Calculated properties

Within RPBE on r²SCAN geometries, a Ru-for-Al substitution in scandium trialuminide (Pm3̄m, No. 221) (chemical potentials bounded by the elemental phases or spontaneous vacancy formation, competing compounds not considered) (remark: not checked against measurements) is found to have a solution energy (Al-rich, Ru from bulk Ru) of -0.51 eV and a solution energy (Sc-rich, Ru from bulk Ru) of -1.09 eV.

Within rev-vdW-DF2//r²SCAN+rVV10, the reaction O-H* + HfCl4 → O-HfCl3* + HCl at a full inhibitor layer of bis(dimethylamino)dimethylsilane (bound by SiMe2(NMe2)2 + H* → SiC4H12N* + C2H7N; 1.8 per nm²) on a-Al₂O₃ slab with 7.2 surface OH per nm² (lateral cell area: 1.11 nm²) (remark: not checked against measurements; one patch of a glass that a learned potential made; the separated products may be too high; the slab has a lower form) is found to have a reaction energy (from the separated reactants to the separated products) of 0.10 eV.

the pre-reaction complex of the gas-phase reaction MoO₂Br₂ + HOSiH₂OSiH₂OH → MoO₂(OSiH₂OSiH₂OH)Br + HBr (singlet; second reactant: a molecular model of a pair of neighbouring silanols; surface modeled: silica) was studied in ωB97X-D3(BJ), where its Mo-Br distance (bond that the reaction breaks) equals 2.52 Å, its Mo-Br Mayer bond order (bond that the reaction breaks) equals 0.87, its H-O distance (bond that the reaction breaks) equals 0.97 Å, its H-O Mayer bond order (bond that the reaction breaks) equals 0.90, its Mo-O distance (bond that the reaction forms) equals 2.40 Å and its Mo-O Mayer bond order (bond that the reaction forms) equals 0.22.

Within ωB97X-D3(BJ), gaseous SbH2Cl⁺ (doublet, rearranged, cation of: chlorodihydridoantimony) is found to have a harmonic wavenumber (mode 1 of 6 in ascending order) of 68 cm-1, a harmonic wavenumber (mode 2 of 6 in ascending order) of 237 cm-1, a harmonic wavenumber (mode 3 of 6 in ascending order) of 520 cm-1, a harmonic wavenumber (mode 4 of 6 in ascending order) of 626 cm-1, a harmonic wavenumber (mode 5 of 6 in ascending order) of 2049 cm-1 and a harmonic wavenumber (mode 6 of 6 in ascending order) of 2910 cm-1.

A surface N atom (bonded to 3 Al, and to Hf of the adsorbate; level with the adsorbate-free surface's top heavy atom; one of 2 alike) beside intact adsorbed HfCl4 on clean AlN(101̄0) slab (θ = 1.08 nm⁻²) was studied in HSE06 ΔSCF on r²SCAN+rVV10 geometries (remark: its lab check passed, but had no case like this), where its core-level N 1s binding energy (from the vacuum level of the adsorbate-free surface, calibrated to one measured line) equals 401.46 eV and its core-level N 1s binding-energy shift (relative to the substrate's own line) equals 0.34 eV.

Within PBEsol + Boltzmann transport with a constant mean free path, Ca₂GaPd₂ (C2/c, No. 15) (crystal structure from r²SCAN, cell edges b, c, a in order of increasing length) (remark: not checked against measurements) is found to have a transverse orbital magnetoresistance Δρ/ρ (averaged over three axes, with field times mean free path at 100 T nm) of 3.1 %, a transverse orbital magnetoresistance Δρ/ρ (averaged over three axes, with field times mean free path at 1000 T nm) of 59 %, a longitudinal orbital magnetoresistance Δρ/ρ (averaged over three axes, with field times mean free path at 100 T nm) of 1.5 % and a longitudinal orbital magnetoresistance Δρ/ρ (averaged over three axes, with field times mean free path at 1000 T nm) of 27 %.

Within HSE06 on r²SCAN geometries, a Zn atom (bonded to 4 O; 3.80 Å from the defect) at an O vacancy (charge 0; the missing O was bonded to 3 In and 1 Ga; nearest metals Ga at 1.8 Å, In at 2.0 Å, In at 2.4 Å, In at 2.5 Å and Ga at 3.5 Å) in amorphous InGaZnO_x (In/Ga/Zn molar ratio 2/1/2) (remark: such values missed their lab check; a learned potential made the glass) is found to have a quadrupole coupling C_Q of ⁶⁷Zn of 24.7 MHz.

The reaction BCl3 → BCl2* + Cl* (opening one of the surface's Si-Si bonds) on Si(100)-(2×1):H with one H per dimer atom (surface cell area 1.18 nm², p = 10 Pa) was studied in transition-state theory on r²SCAN+rVV10 (remark: this method missed its lab check on sticking probabilities; with estimated vibrations), where its log10 of the net rate per site in s⁻¹, ignoring competing reactions (150 °C) equals -20.4, its log10 of the net rate per site in s⁻¹, ignoring competing reactions (250 °C) equals -16.5, its log10 of the net rate per site in s⁻¹, ignoring competing reactions (350 °C) equals -13.8 and its log10 of the net rate per site in s⁻¹, ignoring competing reactions (450 °C) equals -12.1.

Within DD-PBE0 on HSE06 geometries, a Si vacancy neighboring the F interstitial in 4H-carborundum (4H polytype, charge 0, spin 3/2, on the hexagonal site of Si, about Cs symmetry, nucleus: C with 4 Si at 1.87 to 1.89 Å, 2.86 Å from the atom with the most spin, mean of 2 alike) (remark: a state with opposed spins is lower; not HSE06's ground state) is found to have an isotropic ¹³C hyperfine coupling a of 7.53 MHz, an axial ¹³C hyperfine coupling b (A∥ = a + 2b) of 1.54 MHz and a net spin on the atom (in its Voronoi cell) of 0.043 electrons.

Within r²SCAN+rVV10//rev-vdW-DF2, the reaction Ir(MeCp)(chd)* + O* → Ir(chd)* + cyclo[C(CH3)(O)CHCHCHCH]* on Ir(111) (chd: 1,3-cyclohexadiene) (remark: this method puts whole depositions too far uphill) is found to have a reaction energy (each species adsorbed separately) of -2.70 eV.

Within rev-vdW-DF2//r²SCAN+rVV10, the reaction Ru(acac)2* → Ru(acac)2(g) at the added Ru atom (originally bonded to 3 Ru) on adatom on Ru(0001) (lateral cell area of 1.57 nm²) (remark: not checked against measurements; its electronic state is in doubt) is found to have a desorption energy of the etch product of 4.18 eV.

wurtzite GaN co-doped with Ca (33.3% of cation sites) and Ta (16.7% of cation sites) (zero external stress, random alloy modelled by one Ga₂₄Ca₁₆Ta₈N₄₈ SQS, no domain walls) was studied in r²SCAN (remark: the same calculation in r2SCAN+rVV10 missed its lab check; functionals disagree widely), where its piezoelectric constant d33,f of a clamped film (along c) equals 7.35 pm/V.

Within B2GP-PLYP-D3(BJ)//ωB97X-D3(BJ), gaseous IrHCl⁻ (triplet, anion of: chlorohydridoiridium) (remark: the singlet is spin-contaminated, so the true gap is probably about twice this) is found to have an electronic energy of the singlet relative to the triplet of 0.43 eV.

antipolar orthorhombic (Pbca) ZrO2 with La on 6.25% of the cation sites, Al on 6.25% of the cation sites and compensating vacancies on 3.12% of the O sites (stress-free, one quasi-random Zr28La2Al2O62 cell) was studied in r²SCAN (remark: not checked against measurements), where its shortest edge of the pseudocubic cell equals 5.084 Å, its middle edge of the pseudocubic cell equals 5.139 Å and its longest edge of the pseudocubic cell equals 5.227 Å.

gaseous ScCl2(SH)⁻ (doublet, anion of: dichloro(sulfanyl)scandium) was studied in ωB97X-D3(BJ), where its Hirshfeld charge on the Sc atom equals 0.17 e, its Hirshfeld charge on each Cl atom equals -0.40 e, its Hirshfeld charge on the sulfanyl ligand equals -0.38 e, its Hirshfeld spin population on the Sc atom equals 0.95, its Hirshfeld spin population on each Cl atom equals 0.02 and its Hirshfeld spin population on the sulfanyl ligand equals 0.02.

Within ωB97M-V//r²SCAN+rVV10, the reaction O-SiHCl2* + H2O → O-SiHCl(OH)* + HCl (co-reactant's ligand exchange; following O-H* + SiHCl3 → O-SiHCl2* + HCl; the grafted Si is bonded to one O of the surface) on OH-terminated α-cristobalite SiO₂(101), 4.9 single SiOH/nm² (1.63 nm² slab cell) (remark: r2SCAN+rVV10 missed its lab check on barriers; the saddle covers only part of the step) is found to have an activation barrier (from the adsorbed state) of 0.44 eV, a transition-state energy (relative to the separated reactants) of -0.15 eV and a reverse barrier (from the adsorbed products) of 0.50 eV.

Within r²SCAN, interstitial H near the a-ZrO₂/a-Al₂O₃ interface (depth of 0.6 Å in amorphous Al₂O₃ from interface 1, 1 O neighbor(s) in charge state +1, 1 Al and 1 Zr neighbor(s) in charge state -1) (remark: one site in one model; the same calculation in HSE06 missed its lab check) is found to have a transition level above valence band of amorphous ZrO2 (+1/-1) of 3.02 eV.

A C atom (bonded to 2 H, C and S) of intact adsorbed EtSH on amorphous HfO₂ surface with OH at an areal density of 6.7 nm⁻² (θ = 0.84 nm⁻²) was studied in r²SCAN ΔSCF on r²SCAN+rVV10 geometries (remark: not checked against measurements; one small patch, and a learned potential made the glass), where its core-level C 1s binding-energy shift (relative to C bonded to 2 H, C and S in gaseous EtSH) equals -1.13 eV, its initial-state part of the C 1s shift (relative to C bonded to 2 H, C and S in gaseous EtSH) equals 0.32 eV and its final-state (screening) part of the C 1s shift (relative to C bonded to 2 H, C and S in gaseous EtSH) equals -1.45 eV.

A Ga atom (neighbours O at 1.89, 1.95, 2.04 and 2.04 Å; H at 1.58 Å; nearest metal Ga at 2.89 Å; 1.58 Å from the defect) at interstitial H (charge -1; as H on metal; nearest metals Ga at 1.6 Å, In at 2.7 Å, Zn at 2.8 Å, In at 3.1 Å and Ga at 3.5 Å) in amorphous InGaZnO_x (In/Ga/Zn molar ratio 2/2/1) was studied in r²SCAN (remark: such values missed their lab check; a learned potential made the glass; usually not the lowest form at this charge; includes a lasting rearrangement of the glass), where its quadrupole coupling C_Q of ⁷¹Ga equals -29.2 MHz and its field-gradient asymmetry η equals 0.15.

Within optB88-vdW//rev-vdW-DF2, a layer of adsorbed CH₃C on the Si-terminated IrSi(011) slab (axes labelled so that b < a < c) (simulation cell of 1.57 nm² in the surface plane) (remark: not checked against measurements; the surface itself rearranges) is found to have a mean formation energy per adsorbate (3.8 per nm², against CH4(g) and H2(g)) of 2.16 eV, a mean formation energy per adsorbate (5.1 per nm², against CH4(g) and H2(g)) of 2.13 eV, a mean formation energy per adsorbate (6.4 per nm², against CH4(g) and H2(g)) of 2.12 eV, a mean formation energy per adsorbate (7.6 per nm², against CH4(g) and H2(g)) of 2.37 eV, a mean formation energy per adsorbate (8.9 per nm², against CH4(g) and H2(g)) of 2.50 eV and a mean formation energy per adsorbate (9.5 per nm², against CH4(g) and H2(g)) of 2.67 eV.

oxygen interstitial (O_i) in amorphous Ga₂O₃ (site hosting a peroxo group at defect charge 0, each O bound to two Ga (1.93, 2.05 Å for one and 1.85, 2.02 Å for the other), Fermi level at the bottom of the conduction band, with respect to 1/2 O₂) was studied in r²SCAN (remark: a learned potential made the glass; not checked against measurements, and a related check on crystals missed; one site in one model), where its formation energy (charge 0) equals 1.09 eV and its formation energy (charge -2) equals -2.07 eV.

The reaction O-[C5H13O2Si]* + HfCl4 → O-HfCl3* + [C5H13O2Si]Cl* at a full inhibitor layer of trimethoxy(propyl)silane (bound by Si(nPr)(OMe)3 + H* → SiC5H13O2* + CH4O; 2.0 per nm²) on amorphous TiO2 with 4.1 OH per nm² (1.46 nm² cell) was studied in rev-vdW-DF2//r²SCAN+rVV10 (remark: not checked against measurements; one patch of a glass that a learned potential made), where its reaction energy (from the separated reactants to the adsorbed products) equals -0.47 eV.

Within HSE06 ΔSCF on r²SCAN geometries, a P-for-Ga substitution in gallium mononitride (charge +2, atom: Ga with 4 N at 1.92 to 2.07 Å, 3.2 Å from the defect) (remark: such values missed their lab check, which had only other elements) is found to have a core-level Ga 2p binding-energy shift (relative to the perfect crystal) of 1.03 eV.

Pt substituting for one Mo atom at a depth of 4.6 Å in Mo(100) was studied in BEEF-vdW on rescaled rev-vdW-DF2 geometries (remark: the same calculation in rev-vdW-DF2 missed its lab check on pure metals), where its substitution energy (Pt taken from solid Pt, Mo returned to solid Mo) equals 0.23 eV.

Within CCSD(T) with measured sublimation enthalpies and rev-vdW-DF2's formation energy of the solid, the reaction Ti(N(CH3)2)3Cp(g) + Si2H6(g) → TiSi2(s) + 3 CH3NCH2(g) + 5/2 C2H4(g) + 2 H2(g) is found to have a reaction enthalpy at 298 K of 3.07 eV.

Within TASK, CuNi₂Ti (Pmmn, No. 59) (with lattice parameters ordered a < b) (remark: not checked against measurements) is found to have a product ρλ of resistivity and mean free path (constant mean free path, along a) of 9.12 ×10⁻¹⁶ Ω m², a product ρλ of resistivity and mean free path (constant mean free path, along b) of 10.0 ×10⁻¹⁶ Ω m², a product ρλ of resistivity and mean free path (constant mean free path, along c) of 22.2 ×10⁻¹⁶ Ω m² and a product ρλ of resistivity and mean free path (constant mean free path, averaged over directions) of 11.8 ×10⁻¹⁶ Ω m².

Within r²SCAN-D4//PBE0-D3(BJ), the gas-phase reaction SiMe3(OiPr) → SiMe3(OH) + propene (remark: not checked against measurements) is found to have an activation enthalpy at 298 K (one step) of 236.3 kJ/mol.

Within optB88-vdW//rev-vdW-DF2, SiH₂CH₃* dissociation to SiHCH₃* + H* on Si-terminated RhSi(011), a MnP-type structure indexed with b < a < c (remark: the same calculation in rev-vdW-DF2 missed its lab check) is found to have an activation barrier from the adsorbed reactant of 0.17 eV.

Within r²SCAN-D4//PBE0-D3(BJ), the gas-phase reaction [ZnH(NH2)]2 → 2 ZnH(NH2) (remark: not checked against measurements) is found to have a dissociation enthalpy at 298 K of 134.9 kJ/mol.

ZB Al₀.₈₃Sc₀.₁₇N containing 12.5% gadolinium (cation basis) (cell and ions relaxed to zero stress, single Al₃₄Sc₈Gd₆N₄₈ SQS cell) was studied in HSE06 on r²SCAN+rVV10 geometries (remark: this method missed its lab check; 4f levels left out), where its calculated band gap (counting any defect levels) equals 3.89 eV.

one Ti atom filling a single W vacancy 3.1 Å beneath the Si-terminated (112) facet of tetragonal-phase WSi₂ was studied in r²SCAN+rVV10 on rescaled rev-vdW-DF2 geometries (remark: the same calculation in rev-vdW-DF2 missed its lab check on pure metals), where its substitution energy (Ti taken from solid Ti, W returned to solid W) equals -0.28 eV and its segregation energy (from the like site 5.1 Å deep, negative if this site is favored) equals -0.06 eV.

polar orthorhombic Hf₀.₅Zr₀.₅O₂ containing Si on 3.12% of cation sites and uncompensated V_O on 1.56% of O sites (no applied stress, Zr₁₆Hf₁₅SiO₆₃ quasirandom supercell (one configuration), homogeneous reversal via polar-spacer layer interchange) was studied in r²SCAN+rVV10 (remark: not checked against measurements), where its energy of the reversed state relative to the start, with the dopants left in place equals 6.2 meV per formula unit and its spontaneous polarization (half the charge switched along c) equals 50.7 μC/cm².